DFT results

MACE-MPA-0 (machine-learned potential) predicts that Nb3RuMo4 (P4/mmm) has a bulk modulus B_0 of 268 GPa. GGA-PBEsol gives CsRbNaP (P63mc) a bulk modulus B_0 of 12 GPa. PET-MAD-S 1.6 (machine-learned potential) gives InSc4N2S (P-6m2) a bulk modulus B_0 of 106 GPa. SevenNet-l3i5 (machine-learned potential) gives Mg3CdSe3Te (R3m) a bulk modulus B_0 of 41 GPa. N12 predicts that TlAgS (P-6m2) has a bulk modulus B_0 of 42 GPa. HSE gives ZrTiZn (I4mm) a bulk modulus B_0 of 111 GPa. HSE gives Ti2N2S (I4/mmm) a bulk modulus B_0 of 154 GPa. GGA-PBEsol predicts that Zn4BeS3Se2 (R3m) has a bulk modulus B_0 of 75 GPa. PET-MAD-S 1.6+D3(BJ) (machine-learned potential) gives AlGa2As3 (C222) a bulk modulus B_0 of 69 GPa. PET-MAD-S 1.6 (machine-learned potential) gives HfRh4Zn2Al (P4/mmm) a bulk modulus B_0 of 182 GPa. MACE-MPA-0 (machine-learned potential) gives Cu2Nb (P6/mmm) a bulk modulus B_0 of 181 GPa. PET-OMat-S (machine-learned potential) gives ZrInNaSe3 (P21/m) a bulk modulus B_0 of 24 GPa. LDA predicts that Cd2SrF6 (P-31m) has a bulk modulus B_0 of 66 GPa. GGA-PBEsol predicts that AlPd2Fe2 (R-3m) has a bulk modulus B_0 of 175 GPa. MACE-MPA-0 (machine-learned potential) gives AuBaO2 (P63/mmc) a bulk modulus B_0 of 41 GPa. SevenNet-0 (machine-learned potential) gives RuFeSi8 (Cmmm) a bulk modulus B_0 of 111 GPa.